Calculated properties

[LDA] tetragonal Al5 Pt1 (space group P4/mmm), in the NiAl5 lattice: mean density of states in a window of roughly ±0.2 eV centred on EF = 0.363 states/eV per atom
[GGA-PBE] orthorhombic BaGe (barium monogermanide) (space group Cmcm), in the BaSi lattice: mean density of states in a window of roughly ±0.2 eV centred on EF = 0.359 states/eV per atom, average electron speed at the Fermi level = 3.474 10⁵ m/s
[LDA] cubic Al1 Ni2 Ti1 (space group Fm-3m): mean density of states in a window of roughly ±0.2 eV centred on EF = 0.845 states/eV per atom, average electron speed at the Fermi level = 3.083 10⁵ m/s
[r²SCAN] tetragonal Ir1 Ru1 Si2 (space group P4/mmm): mean density of states in a window of roughly ±0.2 eV centred on EF = 0.597 states/eV per atom, average electron speed at the Fermi level = 3.793 10⁵ m/s